Simulation summary

SnPt$_{2}$SrSb in P4/nmm, no. 129 by r2SCAN meta-GGA -> intraband plasma frequency 4.83 eV, Fermi velocity v$_{F}$ (rms) 6.85 ×10⁵ m/s, electrical resistivity times electron MFP 15.5 ×10⁻¹⁶ Ω m², min. plasma freq. 4.19 eV, ħω_p (max) 5.13 eV, resistivity–mean free path product along the best axis 13.3 ×10⁻¹⁶ Ω m²
Sn$_{12}$GaCa$_{3}$ in P4/mmm, no. 123 by r2SCAN meta-GGA -> intraband plasma frequency 4.80 eV, Fermi velocity v$_{F}$ (rms) 7.68 ×10⁵ m/s, electrical resistivity times electron MFP 18.3 ×10⁻¹⁶ Ω m², min. plasma freq. 4.52 eV, ħω_p (max) 4.93 eV, resistivity–mean free path product along the best axis 16.7 ×10⁻¹⁶ Ω m²
RuHf$_{3}$N in Cmcm, no. 63 by r2SCAN meta-GGA -> intraband plasma frequency 2.68 eV, Fermi velocity v$_{F}$ (rms) 2.27 ×10⁵ m/s, electrical resistivity times electron MFP 17.5 ×10⁻¹⁶ Ω m², min. plasma freq. 1.72 eV, ħω_p (max) 3.52 eV, resistivity–mean free path product along the best axis 11.0 ×10⁻¹⁶ Ω m²
Sn$_{4}$Pt$_{3}$ in C2/m, no. 12 by r2SCAN meta-GGA -> intraband plasma frequency 4.75 eV, Fermi velocity v$_{F}$ (rms) 7.75 ×10⁵ m/s, electrical resistivity times electron MFP 17.7 ×10⁻¹⁶ Ω m², min. plasma freq. 3.19 eV, ħω_p (max) 5.72 eV, resistivity–mean free path product along the best axis 12.5 ×10⁻¹⁶ Ω m²
ZnPd$_{3}$Mn$_{2}$ in P2/m, no. 10 by r2SCAN meta-GGA -> intraband plasma frequency 2.78 eV, Fermi velocity v$_{F}$ (rms) 5.56 ×10⁵ m/s, electrical resistivity times electron MFP 36.9 ×10⁻¹⁶ Ω m², min. plasma freq. 2.66 eV, ħω_p (max) 3.01 eV, resistivity–mean free path product along the best axis 30.3 ×10⁻¹⁶ Ω m²
Nb$_{3}$C$_{2}$P in P6$_{3}$/mmc, no. 194 by r2SCAN meta-GGA -> intraband plasma frequency 4.24 eV, Fermi velocity v$_{F}$ (rms) 4.17 ×10⁵ m/s, electrical resistivity times electron MFP 12.5 ×10⁻¹⁶ Ω m², min. plasma freq. 3.78 eV, ħω_p (max) 5.03 eV, resistivity–mean free path product along the best axis 9.21 ×10⁻¹⁶ Ω m²
RuVP in Pnma, no. 62 by r2SCAN meta-GGA -> intraband plasma frequency 1.30 eV, Fermi velocity v$_{F}$ (rms) 1.82 ×10⁵ m/s, electrical resistivity times electron MFP 56.9 ×10⁻¹⁶ Ω m², min. plasma freq. 1.21 eV, ħω_p (max) 1.37 eV, resistivity–mean free path product along the best axis 51.4 ×10⁻¹⁶ Ω m²
Ir$_{4}$MnCa$_{2}$P$_{3}$ in P-4m2, no. 115 by r2SCAN meta-GGA -> intraband plasma frequency 2.17 eV, Fermi velocity v$_{F}$ (rms) 2.91 ×10⁵ m/s, electrical resistivity times electron MFP 33.6 ×10⁻¹⁶ Ω m², min. plasma freq. 1.81 eV, ħω_p (max) 2.33 eV, resistivity–mean free path product along the best axis 29.6 ×10⁻¹⁶ Ω m²
IrRhMoNb in Pmmm, no. 47 by r2SCAN meta-GGA -> intraband plasma frequency 7.59 eV, Fermi velocity v$_{F}$ (rms) 6.75 ×10⁵ m/s, electrical resistivity times electron MFP 6.18 ×10⁻¹⁶ Ω m², min. plasma freq. 7.56 eV, ħω_p (max) 7.61 eV, resistivity–mean free path product along the best axis 5.91 ×10⁻¹⁶ Ω m²
In$_{2}$Cd$_{2}$PdNiLi$_{2}$ in P-4m2, no. 115 by r2SCAN meta-GGA -> intraband plasma frequency 7.07 eV, Fermi velocity v$_{F}$ (rms) 10.0 ×10⁵ m/s, electrical resistivity times electron MFP 10.1 ×10⁻¹⁶ Ω m², min. plasma freq. 6.64 eV, ħω_p (max) 7.27 eV, resistivity–mean free path product along the best axis 9.53 ×10⁻¹⁶ Ω m²
NiY$_{3}$Si$_{3}$ in Imm2, no. 44 by r2SCAN meta-GGA -> intraband plasma frequency 2.49 eV, Fermi velocity v$_{F}$ (rms) 3.03 ×10⁵ m/s, electrical resistivity times electron MFP 25.3 ×10⁻¹⁶ Ω m², min. plasma freq. 1.79 eV, ħω_p (max) 3.06 eV, resistivity–mean free path product along the best axis 17.4 ×10⁻¹⁶ Ω m²
Na11Zn2O8 in Pmm2 by r2SCAN meta-GGA -> intraband plasma frequency 0.40 eV, Fermi velocity v$_{F}$ (rms) 0.54 ×10⁵ m/s, electrical resistivity times electron MFP 187 ×10⁻¹⁶ Ω m², min. plasma freq. 0.27 eV, ħω_p (max) 0.46 eV, resistivity–mean free path product along the best axis 143 ×10⁻¹⁶ Ω m²
Sr2LaInO in P4/mmm by r2SCAN+rVV10 -> intraband plasma frequency 0.83 eV, Fermi velocity v$_{F}$ (rms) 2.27 ×10⁵ m/s, electrical resistivity times electron MFP 183 ×10⁻¹⁶ Ω m², min. plasma freq. 0.59 eV, ħω_p (max) 0.93 eV, resistivity–mean free path product along the best axis 151 ×10⁻¹⁶ Ω m²
Sc2Cu2Zn in Immm by r2SCAN meta-GGA -> intraband plasma frequency 4.05 eV, Fermi velocity v$_{F}$ (rms) 3.68 ×10⁵ m/s, electrical resistivity times electron MFP 12.6 ×10⁻¹⁶ Ω m², min. plasma freq. 3.82 eV, ħω_p (max) 4.37 eV, resistivity–mean free path product along the best axis 11.7 ×10⁻¹⁶ Ω m²
Ni5Pd5Pt2 in C2/m by r2SCAN meta-GGA -> intraband plasma frequency 5.08 eV, Fermi velocity v$_{F}$ (rms) 3.57 ×10⁵ m/s, electrical resistivity times electron MFP 9.18 ×10⁻¹⁶ Ω m², min. plasma freq. 4.88 eV, ħω_p (max) 5.32 eV, resistivity–mean free path product along the best axis 8.91 ×10⁻¹⁶ Ω m²
SnAg$_{2}$BaTe$_{4}$ in I222, no. 23 by r2SCAN+rVV10 -> intraband plasma frequency 0.45 eV, Fermi velocity v$_{F}$ (rms) 3.10 ×10⁵ m/s, electrical resistivity times electron MFP 823 ×10⁻¹⁶ Ω m², min. plasma freq. 0.31 eV, ħω_p (max) 0.51 eV, resistivity–mean free path product along the best axis 661 ×10⁻¹⁶ Ω m²
Ag3Zn3Ga in P-1 by r2SCAN meta-GGA -> intraband plasma frequency 5.61 eV, Fermi velocity v$_{F}$ (rms) 9.75 ×10⁵ m/s, electrical resistivity times electron MFP 16.2 ×10⁻¹⁶ Ω m², min. plasma freq. 4.80 eV, ħω_p (max) 6.21 eV, resistivity–mean free path product along the best axis 14.1 ×10⁻¹⁶ Ω m²
Ga$_{3}$AuAg$_{4}$Ba$_{2}$ in P-4m2, no. 115 by r2SCAN meta-GGA -> intraband plasma frequency 4.02 eV, Fermi velocity v$_{F}$ (rms) 4.95 ×10⁵ m/s, electrical resistivity times electron MFP 16.5 ×10⁻¹⁶ Ω m², min. plasma freq. 3.01 eV, ħω_p (max) 4.44 eV, resistivity–mean free path product along the best axis 13.4 ×10⁻¹⁶ Ω m²
RhPuAsH in P4/nmm, no. 129 by r2SCAN meta-GGA -> intraband plasma frequency 1.20 eV, Fermi velocity v$_{F}$ (rms) 1.44 ×10⁵ m/s, electrical resistivity times electron MFP 60.9 ×10⁻¹⁶ Ω m², min. plasma freq. 1.16 eV, ħω_p (max) 1.28 eV, resistivity–mean free path product along the best axis 59.4 ×10⁻¹⁶ Ω m²
Ni$_{3}$Co$_{3}$V$_{2}$ in Pmmm, no. 47 by r2SCAN meta-GGA -> intraband plasma frequency 3.23 eV, Fermi velocity v$_{F}$ (rms) 2.73 ×10⁵ m/s, electrical resistivity times electron MFP 15.3 ×10⁻¹⁶ Ω m², min. plasma freq. 2.85 eV, ħω_p (max) 3.54 eV, resistivity–mean free path product along the best axis 12.2 ×10⁻¹⁶ Ω m²
Hf3FeRu4 in P4/mmm by r2SCAN meta-GGA -> intraband plasma frequency 4.33 eV, Fermi velocity v$_{F}$ (rms) 6.74 ×10⁵ m/s, electrical resistivity times electron MFP 18.7 ×10⁻¹⁶ Ω m², min. plasma freq. 3.95 eV, ħω_p (max) 4.50 eV, resistivity–mean free path product along the best axis 17.2 ×10⁻¹⁶ Ω m²
Mg3IrPd2Ga3 in P-62m by r2SCAN meta-GGA -> intraband plasma frequency 4.53 eV, Fermi velocity v$_{F}$ (rms) 6.48 ×10⁵ m/s, electrical resistivity times electron MFP 16.7 ×10⁻¹⁶ Ω m², min. plasma freq. 4.46 eV, ħω_p (max) 4.56 eV, resistivity–mean free path product along the best axis 15.3 ×10⁻¹⁶ Ω m²
NpMgK$_{2}$O$_{6}$ in Fm-3m, no. 225 by r2SCAN meta-GGA -> intraband plasma frequency 0.84 eV, Fermi velocity v$_{F}$ (rms) 0.55 ×10⁵ m/s, electrical resistivity times electron MFP 41.5 ×10⁻¹⁶ Ω m², spin polarization of the current -100 %
PtRhSe4 in P2/m by r2SCAN+rVV10 -> intraband plasma frequency 3.96 eV, Fermi velocity v$_{F}$ (rms) 6.90 ×10⁵ m/s, electrical resistivity times electron MFP 22.5 ×10⁻¹⁶ Ω m², min. plasma freq. 3.18 eV, ħω_p (max) 4.36 eV, resistivity–mean free path product along the best axis 19.3 ×10⁻¹⁶ Ω m²
InIrO4 in P2/c by r2SCAN meta-GGA -> intraband plasma frequency 1.19 eV, Fermi velocity v$_{F}$ (rms) 1.27 ×10⁵ m/s, electrical resistivity times electron MFP 50.4 ×10⁻¹⁶ Ω m², min. plasma freq. 0.42 eV, ħω_p (max) 1.96 eV, resistivity–mean free path product along the best axis 18.9 ×10⁻¹⁶ Ω m²
Al$_{6}$Ga$_{12}$Mo in R-3, no. 148 by r2SCAN meta-GGA -> intraband plasma frequency 4.61 eV, Fermi velocity v$_{F}$ (rms) 6.54 ×10⁵ m/s, electrical resistivity times electron MFP 16.1 ×10⁻¹⁶ Ω m², min. plasma freq. 4.45 eV, ħω_p (max) 4.69 eV, resistivity–mean free path product along the best axis 15.6 ×10⁻¹⁶ Ω m²
ZnMg$_{4}$Y in Pmma, no. 51 by r2SCAN meta-GGA -> intraband plasma frequency 3.89 eV, Fermi velocity v$_{F}$ (rms) 5.76 ×10⁵ m/s, electrical resistivity times electron MFP 19.6 ×10⁻¹⁶ Ω m², min. plasma freq. 3.13 eV, ħω_p (max) 4.48 eV, resistivity–mean free path product along the best axis 15.8 ×10⁻¹⁶ Ω m²
CuPd$_{3}$Ba$_{8}$ in R-3m, no. 166 by r2SCAN+rVV10 -> intraband plasma frequency 2.23 eV, Fermi velocity v$_{F}$ (rms) 3.79 ×10⁵ m/s, electrical resistivity times electron MFP 40.3 ×10⁻¹⁶ Ω m², min. plasma freq. 2.18 eV, ħω_p (max) 2.26 eV, resistivity–mean free path product along the best axis 39.3 ×10⁻¹⁶ Ω m²
Pd$_{2}$Ni$_{2}$Ti$_{2}$ZrAs$_{4}$ in Pm, no. 6 by r2SCAN meta-GGA -> intraband plasma frequency 1.01 eV, Fermi velocity v$_{F}$ (rms) 2.20 ×10⁵ m/s, electrical resistivity times electron MFP 111 ×10⁻¹⁶ Ω m², min. plasma freq. 0.81 eV, ħω_p (max) 1.10 eV, resistivity–mean free path product along the best axis 90.5 ×10⁻¹⁶ Ω m²
GaZn in C2/m, no. 12 by r2SCAN meta-GGA -> intraband plasma frequency 8.82 eV, Fermi velocity v$_{F}$ (rms) 13.4 ×10⁵ m/s, electrical resistivity times electron MFP 9.03 ×10⁻¹⁶ Ω m², min. plasma freq. 8.10 eV, ħω_p (max) 10.08 eV, resistivity–mean free path product along the best axis 7.19 ×10⁻¹⁶ Ω m²
Al$_{2}$Mn$_{3}$Si$_{3}$ in P-1, no. 2 by r2SCAN meta-GGA -> intraband plasma frequency 1.36 eV, Fermi velocity v$_{F}$ (rms) 1.72 ×10⁵ m/s, electrical resistivity times electron MFP 49.5 ×10⁻¹⁶ Ω m², min. plasma freq. 0.98 eV, ħω_p (max) 1.66 eV, resistivity–mean free path product along the best axis 35.5 ×10⁻¹⁶ Ω m²
Pb$_{3}$Pt$_{2}$RhCe$_{2}$Ca in Amm2, no. 38 by r2SCAN meta-GGA -> intraband plasma frequency 2.16 eV, Fermi velocity v$_{F}$ (rms) 2.36 ×10⁵ m/s, electrical resistivity times electron MFP 31.7 ×10⁻¹⁶ Ω m², min. plasma freq. 1.21 eV, ħω_p (max) 3.01 eV, resistivity–mean free path product along the best axis 17.1 ×10⁻¹⁶ Ω m²